First-principles data

Calculations on melt-quenched amorphous Sb–Se–S (16 at.% Sb, 17.6 at.% Se and 66.4 at.% S) with r²SCAN+D3 (remark: a learned potential made the glass; the network and its density may be an artifact of the potential) yield an E_form of -0.011 eV per atom.